Simulation summary

DD-RSH-CAM run on GaAl₃P₄ (space group P4̄3m), substitutional Ca impurity at the Al site, alloy with an ordered atomic arrangement (remark: not converged with the cell's size; a lower state may be missing; this method missed its lab check on levels) finished: no-phonon line energy for electron trapping by the defect in charge state 0 = 1.91 eV, Franck–Condon relaxation energy on electron trapping by the 0 charge state = 0.28 eV, ⟨ħω⟩ (e⁻ capture, initial q = 0) = 34 meV, lower bound to the Huang-Rhys S factor for electron capture at a centre in charge state 0 = 8.4, classical CC-diagram barrier to nonradiative electron trapping by a defect of charge 0 = 2.34 eV, peak emission energy E_em for electron capture at charge 0 (if radiative) = 1.63 eV
HSE06 run on zinc blende CdTe, substitutional Ni impurity at the Cd site (remark: this method missed its lab check on levels) finished: zero-phonon transition energy for hole capture by the q = -1 defect = 1.04 eV, d_FC (hole capture, initial charge state -1) = 0.17 eV, mean energy of the phonons coupled to hole capture by a centre of charge -1 = 14 meV, lower bound on the Huang–Rhys factor S for hole capture in charge state -1 = 12.5, classical barrier for nonradiative hole capture in charge state -1 = 1.12 eV, E_em (radiative h⁺ capture, initial charge -1) = 0.87 eV